First-principles data

Calculations on Sb replacing Sn (site 2 of 3) in Pb3 S1 Se5 Sn3 (P3m1, no. 156) (1 in 12) with r²SCAN yield a lattice constant a of 4.312 Å, a lattice constant c of 21.03 Å, a mean distance from the doped site to its 6 nearest neighbours of 2.909 Å and a change in volume per atom of 0.213 %. With r²SCAN, we obtain for P substituting for Pd in kotulskite (PdTe) (P63/mmc) (1 in 16) a lattice constant a of 4.192 Å, a lattice constant c of 5.764 Å, a mean distance from the doped site to its 8 nearest neighbours of 2.893 Å and a change in volume per atom of 0.933 %. Calculations on Au2 Sc2 Zn3 (C2/m, no. 12) with r²SCAN yield a lattice constant a of 9.472 Å, a lattice constant b of 4.339 Å and a lattice constant c of 6.368 Å. With r²SCAN, we obtain for Ga replacing B (5-fold site) in B6 Rh8 Sr3 (Fmmm, no. 69) (1 in 12) a lattice constant a of 5.618 Å, a lattice constant b of 9.978 Å, a lattice constant c of 17.38 Å, a mean distance from the doped site to its 5 nearest neighbours of 2.405 Å and a change in volume per atom of 2.549 %. With r²SCAN, we obtain for Ir1 Mg4 Pt1 Si2 (P-6m2, no. 187) a lattice constant a of 4.222 Å and a lattice constant c of 8.642 Å. Calculations on Sn replacing Ga in C1 Ga1 N1 Ti3 (P-3m1, no. 164) (1 in 8) with r²SCAN yield a lattice constant a of 3.053 Å, a lattice constant c of 18.18 Å, a mean distance from the doped site to its 12 nearest neighbours of 2.955 Å and a change in volume per atom of 0.806 %. With r²SCAN, we obtain for P replacing Bi in tetragonal zircon BiVO$_{4}$ (1 in 6) a lattice constant a of 7.309 Å, a lattice constant c of 6.482 Å, a mean distance from the doped site to its 8 nearest neighbours of 2.502 Å and a change in volume per atom of 0.682 %. Calculations on Si replacing Te in hexagonal GaTe (6.25% Si) with r2SCAN+D3(BJ) yield a lattice constant a of 4.074 Å, a lattice constant c of 16.68 Å, a mean distance from the doped site to its 3 nearest neighbours of 2.360 Å and a change in volume per atom of -1.669 %. With r²SCAN, we obtain for Co4 Nb1 Ni1 (F-43m, no. 216) a lattice constant a of 6.603 Å. With GGA-PBEsol, we obtain for In substituting for Sn (site 2 of 8) in Sn8Si7C (Cm) (1 in 24) a lattice constant a of 7.182 Å, a lattice constant b of 4.148 Å, a lattice constant c of 27.49 Å, a mean distance from the doped site to its 4 nearest neighbours of 2.556 Å and a change in volume per atom of -0.124 %. With r²SCAN, we obtain for Cu replacing Ni in Hf4 Ni1 Si1 (P4/mcc, no. 124) (1 in 4) a lattice constant a of 6.499 Å, a lattice constant c of 5.195 Å, a mean distance from the doped site to its 10 nearest neighbours of 2.722 Å and a change in volume per atom of 0.341 %. With r²SCAN, we obtain for Mn replacing Mg (site 2 of 5) in Bi1 Mg15 (P-6m2, no. 187) (1 in 30) a lattice constant a of 6.368 Å, a lattice constant c of 10.28 Å, a mean distance from the doped site to its 12 nearest neighbours of 3.129 Å and a change in volume per atom of -1.253 %. With GGA-PBEsol, we obtain for a (0001) film of Ge3N4 (about 8 Å thick) a lattice constant a of 8.094 Å, a mean distance to the nearest neighbour of 1.812 Å and a height between the outermost atoms of 6.902 Å. Calculations on Ta substituting for Mo (next to 2 Mo, 8 Pt and 2 W) in WMoPt2 (Pm) (1 in 8) with r²SCAN yield a lattice constant a of 5.603 Å, a lattice constant b of 4.506 Å, a lattice constant c of 5.605 Å, a mean distance from the doped site to its 12 nearest neighbours of 2.796 Å and a change in volume per atom of 0.446 %. With r²SCAN, we obtain for Cu replacing Ta in Sn1 Ta3 (Pm-3n, no. 223) (1 in 24) a lattice constant a of 5.280 Å, a mean distance from the doped site to its 14 nearest neighbours of 3.083 Å and a change in volume per atom of -0.732 %. Calculations on Cl replacing P (7-fold site) in P7 Ru12 Sc2 (P-6, no. 174) (1 in 14) with r²SCAN yield a lattice constant a of 9.316 Å, a lattice constant c of 3.897 Å, a mean distance from the doped site to its 7 nearest neighbours of 2.445 Å and a change in volume per atom of 0.345 %.